DFT results

ordered ZnSiAs1.5P0.5 in C2
functional: PET-OMat-S (machine-learned potential)
atomic volume: 21.5 Å³ per atom

ordered In0.6Al0.4As0.8Sb0.2 in R3m, on the lattice of In3Al2P4Sb
functional: HSE
theoretical bandgap energy: 1.22 eV

Ca2LaInS4 in P2/m
functional: r2SCANh
theoretical bandgap energy: 0.51 eV

Cs2Hg2Br2I3Cl in Pm, +1.6% uniaxial strain along [001]
functional: r²SCAN
remark: doubtful: the cell may not be fully relaxed
hole effective mass (harmonic mean over directions): 1.936 m_0

FeCo2Rh in I4/mmm
functional: PBEsol+DMFT
largest screened d-shell local moment in the paramagnetic phase: 1.992 μ_B
largest equal-time local magnetic moment of any d shell: 2.481 μ_B

Co2Ni2IrAl5 in P2/m
functional: GGA-PBEsol
magnetic moment per atom: 0.06 Bohr magnetons per atom

GeSiO4 in Fdd2, +3% uniaxial strain along [001]
functional: MS0
electron effective mass: 0.49 m_0

OsBi6O12 in R-3, at 4 GPa
functional: r²SCAN
atomic volume: 14.5 Å³ per atom

MgCu2F8 in I422
functional: AK13
optical reflectivity at a wavelength of 589 nm: 12.47 %
RI at 589 nm: 1.848
optical extinction coefficient at a wavelength of 589 nm: 0.578
RI at 193 nm: 0.756
optical extinction coefficient at a wavelength of 193 nm: 0.023

Sc5PSe4 in I4/m, +1.6% uniaxial strain along [100], other dimensions held
functional: r²SCAN
density of states within about 0.2 eV of the Fermi energy: 0.463 states/eV per atom
strain energy: 2.216 meV atom⁻¹
axial stress under uniaxial loading (tensile positive): 2.281 GPa

Fe2CoNi2Ir7 in Cmm2
functional: PET-OMat-S (machine-learned potential)
atomic volume: 13.2 Å³ per atom

LiVRhTl in F-43m, on the lattice of LiTaRhTl
functional: HSE
remark: doubtful
hole effective mass (harmonic mean over directions): 0.486 m_0

Hf3Ti3CoSb2 in P-62m, on the lattice of Hf3Zr3CoSb2
functional: HSE
theoretical bandgap energy: 0.00 eV

Ag7Zn3 in C2/m, -2% biaxial strain in the (001) plane
functional: r2SCAN+D4
atomic volume: 15.9 Å³ per atom

TiNi3 in P21/m
functional: r²SCAN
density: 8.094 g/cm^3
average nearest-neighbor distance: 2.487 Å
a: 4.436 Å
unit cell dimension b: 5.049 Å
c-axis length: 8.349 Å
cell angle beta (conventional cell): 100.6 °

Pb4GeS2Se3 in R-3m, -1.5% biaxial strain in the (11-20) plane
functional: HISS
theoretical bandgap energy: 0.61 eV